Simulation summary

crystal  space group  system  functional  remark  ²⁷Al principal hyperfine constant A$_{ii}$ (smallest in magnitude) [MHz]  principal ²⁷Al hyperfine coupling of second-largest magnitude [MHz]  largest-magnitude principal value of the ²⁷Al hyperfine tensor [MHz]
α-Al2O3  R-3c  La on Al's site next to La on Al's site, charge +1, spin 1/2, about C1 symmetry, nucleus: Al with 6 O at 1.81 to 1.97 Å, 1.97 Å from the atom with the most spin  HSE06 hybrid DFT  the isotropic part lacks core polarization  -4.73  -11.3  -11.4